hydroxylated α-cristobalite SiO2(101) (single silanols, 4.9 OH/nm²), F atom (in C2H5F4W; bonded to W; accepting an H bond from O; one of 3 alike) of the adsorbed product of the step O-WF5* + BEt3 → O-WEtF4* + BEt2F (earlier: WF6 binds at O-H and loses F as HF), 0.61 nm⁻² coverage | r²SCAN+rVV10 (remark: the product may have lower forms) | bond length F-W: 1.90 Å | hydrogen-bond length from H to its acceptor (accepted from O): 1.84 Å | height above the adsorbate-free surface's top heavy atom: 1.7 Å
LaRhSi (space group P2_13, #198), r2SCAN-relaxed structure | LAK | product ρλ of resistivity and mean free path (constant mean free path): 37.9 ×10⁻¹⁶ Ω m²
layer of C adatoms on the (10-15) surface of Ru, surface cell area 1.35 nm² | rev-vdW-DF2 (remark: the surface itself rearranges) | mean formation energy per adsorbate (8.9 per nm², against CH4(g) and H2(g)): 1.32 eV | mean formation energy per adsorbate (12.6 per nm², against CH4(g) and H2(g)): 1.49 eV | mean formation energy per adsorbate (13.3 per nm², against CH4(g) and H2(g)): 1.59 eV
gaseous NbMe4⁻, triplet, anion of: tetramethylniobium | ωB97M-V//ωB97X-D3(BJ) (remark: the singlet is spin-contaminated, so the true gap is probably about twice this) | electronic energy of the singlet relative to the triplet: 0.32 eV